First-principles data

| crystal | case | theory | remark | reaction energy per molecule (from the uncoated surface and the gas, negative if favourable) [eV] |
|---|---|---|---|---|
| clean Cu(100) | ordered monolayer of the alkyne C14H26 (R-C≡CH → RCC* + ½ H2, R = dodecyl), 3.94 molecules per nm², 1 per cell | optB88-vdW on rev-vdW-DF2 geometries | not checked against measurements | -2.34 |